First-principles data

At the PBEsol0 level, SrH4O2I2 (space group C2/m) shows a computed maximum gap around the Fermi energy of 5.924 eV and a computed HOMO-LUMO energy gap ΔEHL of 5.924 eV.

At the HSE06 level, the Sb_Sc^× defect (11-fold site) in Sc6IrSb2 (space group P31m) (27-atom supercell, referenced to the pure elements) (remark: doubtful: it includes the strain energy of another functional's geometry) shows an E_f of 0.4 eV.

According to r2SCAN+rVV10, a sheet of SnGeSSe (space group P21/m) (1 layer) has a computed minimum direct band gap of 1.563 eV.

At the r2SCAN+rVV10 level, the Vac_Al^× defect (site 4 of 4) in MnAl5 (space group P21/m) (periodic cell with 36 atoms) shows a density of states N(E) averaged over approximately EF ± 0.4 eV of 0.399 states/eV per atom, a spin polarization near EF of -20.17 %, a total spin moment ms of the cell of 13.27 Bohr magnetons and a largest atomic spin magnetic moment of 2.785 Bohr magnetons.

According to HSE06, Na3BaCa2Sb2Bi (space group Amm2) has an average bond length from Ca to its 15 closest atoms of 3.788 angstrom.

According to PET-OMAD-S (machine-learned potential), MgRu2Ge2 (space group I4/mmm) has a frequency of the lowest Γ-point optical mode (negative values denote imaginary frequencies) of 120.0 cm-1.

At the PBEsol+SOC level, the Sb_Te defect in Ra2TeF2 (space group I4/mmm) (1 of 5 replaced) shows a total spin moment ms of the cell of 0.981 Bohr magnetons and a highest atom-resolved orbital moment mL in absolute value of 0.186 Bohr magnetons.

At the PBEsol+DMFT level, the Bi_Mn defect in betaII-Li2MnSiO4 (1 of 4 replaced) shows a largest local d moment surviving at long times in the paramagnet of 4.847 Bohr magnetons and a largest instantaneous d-electron local moment of 4.863 Bohr magnetons.

At the mBEEF level, Cd substituting for V in MgV2O5 (space group Cmcm) (8.33% Cd) shows a total spin moment ms of the cell of 9 Bohr magnetons and a largest atomic spin magnetic moment of 1.064 Bohr magnetons.

At the r2SCAN level, PdCu4Sb (space group F-43m) shows a density of states N(E) averaged over approximately EF ± 0.4 eV of 0.399 states/eV per atom.

At the r2SCAN+rVV10 level, Zr substituting for Al in Co2AlSi2 (space group P-3m1) (1 in 9) shows a density of states N(E) averaged over approximately EF ± 0.4 eV of 0.303 states/eV per atom.

According to r2SCAN+D3(BJ), the Ti_Bi defect (next to 3 Bi) in Bi3Te2S (space group P-3m1) (1 of 18 replaced) has a substitutional energy of 1.2 eV.

At the PBEsol level, VAl5 (space group P6322) shows an E_form of -0.1 eV atom⁻¹.

According to r2SCAN, Ba3Cu2Si4 (space group C2/m) has a mean atomic volume of 25 Å3/atom.

At the HSE06 level, the (001) surface plane of Rh8Ni (space group I4/mmm) (film thickness 5.6 Å) shows a computed band gap Eg of 0.0 eV.

According to PBEsol, the (11-20) surface plane of VNiGa (space group P-6m2) (film thickness 8.1 Å) has a density of states N(E) averaged over approximately EF ± 0.2 eV of 1.196 states/eV per atom.

At the PBEsol level, In4AlP2Sb3 (space group Cm) shows a Debye temperature (elastic) of 240.4 K.

At the HSE06 level, the (11-20) surface plane of MgCd2Se2Te (space group P3m1) (film thickness 6.6 Å) shows a computed minimum direct band gap of 2.591 eV.

According to HSE06+D3(BJ), HfSn2S6 (space group C2/m) has a computed band gap Eg of 1.6 eV.

According to r2SCAN, a film with its surfaces parallel to the (0001) planes of Sc4Pd2Ag (around 15 Å in thickness, indices relative to the ordered structure's axes, outermost Sc exchanged for Zr) has a work function φ of 2.7 eV.

According to PBEsol, the Vac_Ga^× defect (10-fold site) in Mg3Ag2Ga4Al2 (space group P-3m1) (44-atom supercell, referenced to the pure elements) (remark: doubtful) has an E_f of 0.3 eV.

At the r2SCAN level, a neutral Pd vacancy (14-fold site) in CaPd4Ga2Al (space group R-3m) (32-atom cell, from the pure elements) shows an E_f of 1.7 eV.

According to MACE-MPA-0 (machine-learned potential), La2BiSbO4Te2 (space group Amm2) has an E_form of -2.0 eV atom⁻¹.

At the PBEsol level, TiNbZnSn (space group Pmmm) shows a density of states N(E) averaged over approximately EF ± 0.4 eV of 0.527 states/eV per atom.